LDA on r2SCAN+rVV10 geometries gives a short-circuited Mo(110)/ZrO₂(001)/Mo(110) capacitor with a polar Pca2_1 film (8 cation planes thick, bcc Mo strained to fit the film, abrupt single-domain model, polarization counted from cubic fluorite, with 1 O added for each outermost cation at its top interface, polarized away from the top interface) (remark: not checked against measurements; an energy is sensitive to the k-mesh; includes any change in the interface's reconstruction) an uncorrected ΔEox (stoichiometric → oxidised interface, vs. O₂ at 0 K) of -4.21 eV per O added.